First-principles data

BEEF-vdW predicts that the (10-10) surface of CeSn in P63/mmc (15.1 Å film) has a D(E) averaged from about 0.2 eV below to about 0.2 eV above EF of 3.689 states/eV per atom.
r2SCAN predicts that Ti2Pd3(110) surface in Cmcm (17.8 Å film) has a D(E) averaged from about 0.2 eV below to about 0.2 eV above EF of 0.769 states/eV per atom.
mBEEF predicts that PuRu(110) surface in Pm-3m (4.7 Å film) (remark: doubtful) has a D(E) averaged from about 0.2 eV below to about 0.2 eV above EF of 2.535 states/eV per atom, a spin polarization near EF of 71.48 % and a largest local magnetic moment (spin contribution) of 5.254 μB.
PBEsol gives a (100) thin film of LaAg4Al2 (about 10 Å thick (on the ordered crystal's own axes)) (remark: doubtful) a D(E) averaged from about 0.2 eV below to about 0.2 eV above EF of 0.526 states/eV per atom.
PBEsol gives WPt2(010) surface in Immm (9.9 Å film) a D(E) averaged from about 0.2 eV below to about 0.2 eV above EF of 0.829 states/eV per atom.
PBEsol predicts that the (11-20) surface of LaZnSi in P63/mmc (8.3 Å film) has a D(E) averaged from about 0.2 eV below to about 0.2 eV above EF of 0.682 states/eV per atom.
r²SCAN+SOC gives V4Mo5 in I4/mmm a D(E) averaged from about 0.2 eV below to about 0.2 eV above EF of 0.654 states/eV per atom.
r2SCAN predicts that Rh2NiAl4 in R-3m has a D(E) averaged from about 0.2 eV below to about 0.2 eV above EF of 0.269 states/eV per atom.
HISS+SOC gives Y2IrNi(010) surface in P2_1/m (4.1 Å film) (remark: doubtful) a D(E) averaged from about 0.2 eV below to about 0.2 eV above EF of 0.641 states/eV per atom.
r2SCAN gives PtNi2Si4(11-20) surface in R-3m (9.2 Å film) (remark: doubtful) a D(E) averaged from about 0.2 eV below to about 0.2 eV above EF of 0.262 states/eV per atom.
HSE06 gives NbSn2(101) surface in I4/mcm (8.6 Å film) a D(E) averaged from about 0.2 eV below to about 0.2 eV above EF of 0.347 states/eV per atom.
PBEsol predicts that MnFe2Ni(110) surface in P4mm (5.2 Å film) (remark: doubtful) has a D(E) averaged from about 0.2 eV below to about 0.2 eV above EF of 1.192 states/eV per atom and a spin polarization near EF of -38.30 %.